Computed values

We ran r²SCAN on TiMoSi₄ (P4/mmm, tetragonal) and found that its bulk resistivity at room temperature is 23.2 μΩ cm. When ZrGaSe (P4/nmm, tetragonal) is calculated with r²SCAN, the bulk resistivity at room temperature is 32.8 μΩ cm. We ran PBEsol on GaSbAs₂ (R3̄m, rhombohedral) (using the GaAlAs₂ cell parameters) and found that its bulk resistivity at room temperature is 5.4 μΩ cm. When Ga2AlN2P (P3m1) (-1% biaxial strain in the (11-20) plane) is calculated with r²SCAN (remark: doubtful), the bulk resistivity at room temperature is 39.6 μΩ cm.